Formula, Space group, Case, Theory, Remark, Result
InGaZnO4, P2/m, "F on O's site next to Li on Zn's site, Ga and Zn ordered in rows, charge +2, spin 1, on the O site with 3 In and 1 Zn at a mean 2.12 Å, about C1 symmetry, nucleus: F with 1 Li at 2.04 Å and 3 In at 2.29 to 2.33 Å, part of the defect, 2.79 Å from the atom with the most spin", HSE06, in a test radical the isotropic part was over 25% off the all-electron value, Fermi contact hyperfine constant for ¹⁹F -0.04 MHz; anisotropic hf coupling A_aniso of ¹⁹F (A∥ = A_iso + 2A_aniso) -5.55 MHz
wurtzite GaN, P6_3mc, "vacancy–F defect pair (v_Ga–F_N), charge +2, spin 3/2, about Cs symmetry, nucleus: F with 3 Ga at 2.09 to 2.14 Å, part of the defect, 3.56 Å from the atom with the most spin", r2SCAN on HSE06 geometries, a state with opposed spins is lower; the ground state is unsure; in a test radical the isotropic part was over 25% off the all-electron value, Fermi contact hyperfine constant for ¹⁹F 0.36 MHz; anisotropic hf coupling A_aniso of ¹⁹F (A∥ = A_iso + 2A_aniso) 2.57 MHz
3C-SiC, F-43m, "F substituting for C, 3C polytype, charge +2, spin 1/2, about C3v symmetry, nucleus: F with 1 Si at 1.82 Å, part of the defect, 2.35 Å from the atom with the most spin", r2SCAN on HSE06 geometries, probably depends on the cell's size; in a test radical the isotropic part was over 25% off the all-electron value, Fermi contact hyperfine constant for ¹⁹F 1032 MHz; anisotropic hf coupling A_aniso of ¹⁹F (A∥ = A_iso + 2A_aniso) 4.60 MHz
α-Al2O3, R-3c, "F on O's site next to interstitial H, charge -1, spin 1/2, about C1 symmetry, nucleus: F with 2 Al at 1.82 to 1.95 Å and 1 H at 2.00 Å, part of the defect, 2.87 Å from the atom with the most spin", DD-PBE0 on HSE06 geometries, this charge is never the stable one, Fermi contact hyperfine constant for ¹⁹F 337 MHz; anisotropic hf coupling A_aniso of ¹⁹F (A∥ = A_iso + 2A_aniso) 89.3 MHz; Voronoi spin population of the atom 0.072 electrons
m-HfO2, -, "F substituting for O, charge 0, spin 1/2, on the O site with 3 Hf at a mean 2.08 Å, about C1 symmetry, nucleus: F with 3 Hf at 2.18 to 2.26 Å and 1 O at 2.48 Å, part of the defect, 2.21 Å from the atom with the most spin", r2SCAN on HSE06 geometries, in a test radical the isotropic part was over 25% off the all-electron value, Fermi contact hyperfine constant for ¹⁹F 15.9 MHz; anisotropic hf coupling A_aniso of ¹⁹F (A∥ = A_iso + 2A_aniso) 5.03 MHz
B4 ZnO, -, "vacancy–F defect pair (v_Zn–F_O), charge +1, spin 1, about Cs symmetry, nucleus: F with 3 Zn at 2.05 to 2.06 Å, part of the defect, 3.61 Å from the atom with the most spin", HSE06, in a test radical the isotropic part was over 25% off the all-electron value, Fermi contact hyperfine constant for ¹⁹F -0.79 MHz; anisotropic hf coupling A_aniso of ¹⁹F (A∥ = A_iso + 2A_aniso) 1.53 MHz
C, Fd-3m, "F on C's site, charge +2, spin 1/2, about C3v symmetry, nucleus: F with 1 C at 1.46 Å, part of the defect, 1.95 Å from the atom with the most spin", HSE06, in a test radical the isotropic part was over 25% off the all-electron value, Fermi contact hyperfine constant for ¹⁹F 3146 MHz; anisotropic hf coupling A_aniso of ¹⁹F (A∥ = A_iso + 2A_aniso) 13.8 MHz
alpha-quartz SiO2, P3221, "interstitial F next to interstitial H, charge +1, spin 1/2, about C1 symmetry, nucleus: F with 1 Si at 1.63 Å, part of the defect, 2.08 Å from the atom with the most spin", HSE06, "HSE06, which gave the structure, may spread the hole too far; in a test radical the isotropic part was over 25% off the all-electron value", Fermi contact hyperfine constant for ¹⁹F 209 MHz; anisotropic hf coupling A_aniso of ¹⁹F (A∥ = A_iso + 2A_aniso) 279 MHz